Calculated properties

formula; symmetry; system; theory; remark; result; experimental value
AlC2Hf; R-3m; +1% biaxial strain parallel to (0001); MACE-MPA-0 (machine-learned potential); -; "strain energy per atom 3.235 meV/atom; mean in-plane stress (negative in compression) 4.527 GPa"; -
AsCoMn; P4/nmm; +1% biaxial strain parallel to (001); GGA-PBEsol; -; volume 12.8 Å3/atom; -
HfTaN2; P-6m2; +0.5% uniaxial strain along [0001]; PET-OMAD-S (machine-learned potential); without LO-TO splitting; highest phonon wavenumber at q = 0 (without LO–TO splitting) 643 cm-1; -
Ca2O4Sn; Pbam; -0.5% strain applied along the [001] axis; GGA-PBE; -; "strain energy per atom 0.218 meV/atom; uniaxial stress (+ tensile, − compressive) -0.984 GPa"; -
AgAlCoCu; I-4m2; -; GGA-PBE; -; "mean density of states in a window of roughly ±0.4 eV centred on EF 0.862 states/eV per atom; max. atomic spin moment ms 1.043 μB"; -
Li2Si; R-3m; ε = -3% along [0001], all other strain components zero; GGA-PBEsol; -; "mean density of states in a window of roughly ±0.2 eV centred on EF 0.192 states/eV per atom; strain energy per atom 4.953 meV/atom; uniaxial stress (+ tensile, − compressive) -3.350 GPa"; -
KSbSe2; P2/c; ε = +4.5% along [001], all other strain components zero; PET-OMat-S (machine-learned potential); -; "strain energy per atom 8.629 meV/atom; uniaxial stress (+ tensile, − compressive) 1.653 GPa"; -
AuGeSc; P6_3mc; +1% biaxial strain parallel to (11-20); r²SCAN; doubtful: the average over energy may be far from the value at the Fermi level itself, and can even change the other way; mean density of states in a window of roughly ±0.2 eV centred on EF 0.325 states/eV per atom; -
NaLiSi2; C2/c; -; GGA-PBE; -; volume 26.0 Å3/atom; -
tetragonal HfO2; -; -3.6% biaxial strain parallel to (001); GGA-PBE; -; theoretical band gap 4.42 eV; unstrained HfO2 (phase not stated): band gap = 5.65 eV (300 K)
O8SiSn3; Pmm2; -; HSEsol; doubtful: it includes the strain energy of another functional's geometry; energy per atom referenced to the Immm atomic arrangement 23.28 meV/atom; -
Ag7NaO4; R-3m; -; MACE-MPA-0 (machine-learned potential); -; softest optical mode frequency at q = 0 (negative if unstable) -41.81 cm-1; -
NbO9Sr3Zr2; P-3m1; ε = +2.25% along [11-20], all other strain components zero; PET-OMat-S (machine-learned potential); -; "strain energy per atom 5.425 meV/atom; uniaxial stress (+ tensile, − compressive) 5.433 GPa"; -
MoTe4Ti; P-3m1; (0001) plane strained biaxially by -3%, remaining dimensions unchanged; rev-vdW-DF2; -; "mean density of states in a window of roughly ±0.4 eV centred on EF 0.506 states/eV per atom; mean in-plane stress (negative in compression) -3.834 GPa"; -
Ru; -; -; GGA-PBEsol; -; "c33 714.2 GPa; c44 207.9 GPa; ν_VRH 0.238; aggregate compressional wave velocity VP 7.116 km s⁻¹; vt (polycrystal) 4.172 km s⁻¹; elastic Debye temperature θD 581.2 K"; C33 = 624.2 GPa (hcp, single crystal, 298 K), C44 = 189.2 GPa (hexagonal, single crystal, 293 K, ultrasonic), Poisson's ratio = 0.25 (hcp), longitudinal speed of sound = 6530 m/s (hcp, 293 K), transverse speed of sound = 3668 m/s (polycrystal, 293 K), Debye temperature = 600 K (hexagonal)
TiMoS5; Pmn21; at 1 GPa; GGA-PBEsol; doubtful: the cell's symmetry or starting geometry may have kept it from a lower structure; "longest S bond length in the first coordination shell 2.465 angstrom; volume change -2.825 %"; -
Mg4SeTe3; P-43m; -; GGA-PBEsol; -; volume 31.4 Å3/atom; -
AgAuHgSiSe4; I-4; -; DFT-LDA; -; ΔEf -0.15 eV/atom; -
C5PbSi4; I-4m2; -; GGA-PBEsol; -; ΔEf 0.18 eV/atom; -
Au3Co3Sn2; P-6m2; -1.5% biaxial strain parallel to (0001); PET-OMat-S (machine-learned potential); -; volume 16.2 Å3/atom; -
CdI2-type HfTe2; -; -; r2SCAN+D3(BJ); -; "a-axis length 3.967 angstrom; unit-cell parameter c 6.756 angstrom; ρ 7.822 g cm⁻³; average nearest-neighbor distance ⟨dNN⟩ 2.878 angstrom; closest interatomic contact involving hafnium 2.878 angstrom"; a = 3.95, c = 6.66 Å (hexagonal)
NbO6SnSr2; Pmm2; -; SevenNet-0 (machine-learned potential); doubtful; volume 14.0 Å3/atom; -
Bi2InN3; P-3m1; -; HSEsol; -; theoretical band gap 0.00 eV; -
Hf2N3Nb; I4/mmm; -1.2% strain applied along the [001] axis; MACE-MPA-0 (machine-learned potential); -; volume 11.4 Å3/atom; -
W3ZrS4Se4; P-6m2; -; GFN1-xTB (tight binding); doubtful: it relaxed to a cell whose proportions differ from the given one's by over 8%; volume 19.0 Å3/atom; -
HfTaSi2; P4/mmm; -; PET-OMat-S (machine-learned potential); -; "Hill-averaged shear modulus GH 47.11 GPa; E_Hill 126.7 GPa; c11 198.2 GPa; c12 165.7 GPa; c13 41.07 GPa; c33 335.0 GPa"; -
Cd4HgTe5; R3m; -; PET-OMat-S (machine-learned potential); -; softest optical mode frequency at q = 0 (negative if unstable) 18.17 cm-1; -
B4Mn; Immm; antiferromagnetic order between adjacent (110) planes; GGA-PBEsol; -; "mean density of states in a window of roughly ±0.4 eV centred on EF 0.305 states/eV per atom; max. atomic spin moment ms 0.000 μB; E − EFM (FM-initialized reference) 36.42 meV per Mn atom"; -
CoF5PdRb; Imma; -; PBE+U; -; net magnetization 0.62 μ_B/atom; -
Bi7GeZr4; Pm; -; r²SCAN; -; mean density of states in a window of roughly ±0.4 eV centred on EF 0.338 states/eV per atom; -
Al2Ga2O8Si; C2/m; +1.6% strain applied along the [100] axis; PET-OMat-S (machine-learned potential); -; "strain energy per atom 1.242 meV/atom; uniaxial stress (+ tensile, − compressive) 2.422 GPa"; -
InN; F-43m; +3% biaxial strain in the (111) plane, other dimensions held; GGA-PBE; -; "average nearest-neighbor distance ⟨dNN⟩ 2.208 angstrom; d_min(In–first shell) 2.208 angstrom; longest In bond length in the first coordination shell 2.232 angstrom"; -